[rev-vdW-DF2] C3Si2Sn in P3m1: density = 4.605 g/cm^3, avg. NN distance r_NN = 1.885 Å, unit cell dimension a = 2.872 Å, cell length c = 10.65 Å, average distance from the Sn site to its first coordination shell = 2.283 Å